1. amorphous InGaZnO4 of low density (5.24 g/cm³), O atom (neighbours Ga at 1.90 Å (which has 4 O), Zn at 1.96 Å (4 O), Zn at 2.08 Å (3 O), In at 2.23 Å (5 O); 2.67 Å from the defect) at interstitial H (charge -1; as H on metal; nearest metals Zn at 1.6 Å, Zn at 1.7 Å, Ga at 3.0 Å, In at 3.1 Å and Zn at 3.1 Å): r²SCAN (remark: such values missed their lab check; a learned potential made the glass; usually not the lowest form at this charge; includes a lasting rearrangement of the glass) quadrupole coupling C_Q of ¹⁷O 2.37 MHz, field-gradient asymmetry η 0.68
2. amorphous oxide with a metal composition of In:Ga:Zn = 1:4:1, O atom (bonded to 4 Ga at 1.95 to 2.12 Å), defect-free, quenched sample 2: r²SCAN with semicore states (remark: such values missed their lab check; a learned potential made the glass) quadrupole coupling C_Q of ¹⁷O 3.14 MHz